hexagonal Pt3Mn (space group P6_3/mmc), (0001) slab, thickness t = 4.5 Å
functional: HSE
theoretical band gap: 0.00 eV

orthorhombic Pd3HfSc2Ge3 (space group Amm2), (110) slab, thickness t = 7.3 Å
functional: HSE
theoretical band gap: 0.00 eV

cubic TiScBa2O6 (space group Fm-3m)
functional: HSE
theoretical band gap: 0.00 eV

tetragonal Cu2SiSe4 (space group I-42m), (101) slab, thickness t = 4.7 Å
functional: WC
theoretical band gap: 0.00 eV

tetragonal ZnIr5Ta4 (space group P4/mmm), (101) slab, thickness t = 11.4 Å
functional: HSE
theoretical band gap: 0.00 eV

Bi4STe4Se (space group Cm)
functional: HSE06+D3
theoretical band gap: 0.88 eV

tetragonal Rh2NpGe2 (space group I4/mmm)
functional: HSE
theoretical band gap: 0.00 eV

Hf2ZnC (space group R-3m), (11-20) surface, 8.1 Å film
functional: r²SCAN
theoretical band gap: 0.00 eV

rhombohedral ordered CdS0.2Te0.8 (space group R3m), (11-20) slab, thickness t = 6.8 Å
functional: r²SCAN
theoretical band gap: 1.88 eV

CaRuRhC2 (space group I-4m2), (100) surface, 3.7 Å film
functional: HSE
theoretical band gap: 0.00 eV

Ag3Sn, (0001) film, about 7 Å thick, with Pb for the outermost Sn
functional: r2SCAN+rVV10
theoretical band gap: 0.00 eV

MgV4S8 (space group F-43m), (001) surface, 4.9 Å film
functional: HISS
remark: doubtful: the cells may be in different spin or electronic states, so their differences needn't come from the stated change
theoretical band gap: 1.75 eV

tetragonal Cr3WTi2 (space group P4/mmm)
functional: vdW-DF-cx
theoretical band gap: 0.00 eV

triclinic Sn2Pb5S7 (space group P-1)
functional: SOGGA
theoretical band gap: 0.00 eV

tetragonal AlInCu2Te4 (space group I-42m)
functional: r2SCAN+SOC
theoretical band gap: 0.47 eV

orthorhombic Sn5In2 (space group Immm), (100) slab, thickness t = 5.0 Å
functional: HSE
theoretical band gap: 0.00 eV

orthorhombic Ga3InSbAs3 (space group Pmm2)
functional: mBEEF
remark: doubtful: the gap is so narrow that the bands may be crossed or inverted
theoretical band gap: 0.08 eV

tetragonal AlMoTaTi (space group P4mm), (110) slab, thickness t = 4.6 Å
functional: HSE
theoretical band gap: 0.00 eV

half-Heusler SnCoTa (space group F-43m), (110) slab, thickness t = 4.2 Å
functional: r²SCAN
theoretical band gap: 0.00 eV

LaCuIn2 (space group Cmcm)
functional: DFT-LDA
theoretical band gap: 0.00 eV

orthorhombic V5Si (space group Cmmm), (100) slab, thickness t = 8.1 Å
functional: HSE
theoretical band gap: 0.00 eV

monoclinic InAgSeTe (space group Cc), (010) slab, thickness t = 13.3 Å
functional: sX-LDA
theoretical band gap: 1.36 eV

orthorhombic LaAsS (space group Pnma)
functional: HSE
theoretical band gap: 0.00 eV

ScAsTe (space group P4/nmm), (100) surface, 7.8 Å film
functional: r²SCAN
theoretical band gap: 0.00 eV

TaMo5 (space group C2/m)
functional: r2SCAN+SOC
theoretical band gap: 0.00 eV

trigonal Ta2SrO6 (space group P-31m)
functional: TASK
theoretical band gap: 5.64 eV
observed: Ta2SrO6 (orthorhombic, Pnma): band gap 4.4 eV

tetragonal Rb2SiH5F (space group I4mm)
functional: HSEsol
theoretical band gap: 3.65 eV

rhombohedral Sn2Pb3Se4Te (space group R3m)
functional: HISS
theoretical band gap: 0.58 eV

Zr4N5, (100)-oriented film, about 11 Å thick, with phosphorus in place of the outermost nitrogen
functional: GGA-PBEsol
theoretical band gap: 0.00 eV

cubic RaF2 (space group Fm-3m), (110) slab, thickness t = 11.2 Å
functional: HSE
theoretical band gap: 6.83 eV

tetragonal Co2CsP2 (space group I4/mmm), (100) slab, thickness t = 12.7 Å
functional: GGA-PBEsol
theoretical band gap: 0.00 eV

tetragonal Co2Sc2GeSi (space group P4mm)
functional: r2SCAN+rVV10
theoretical band gap: 0.00 eV